DFT results

orthorhombic BaPt3GaSi [Cmcm, no. 63]
functional: r2SCAN
barium 5p occupation number per atom: 6.0
E_F-referenced center of mass of the occupied Ba 5p partial DOS: -13.61 eV
platinum 5d occupation number per atom: 9.1
E_F-referenced center of mass of the occupied Pt 5d partial DOS: -3.67 eV
gallium 4s occupation number per atom: 1.4
E_F-referenced center of mass of the occupied Ga 4s partial DOS: -6.92 eV